Computed values

With DFT-PBE, we obtain for Al3P2As (P3m1) (remark: without LO-TO splitting) a highest Γ-point phonon frequency of 427 cm-1.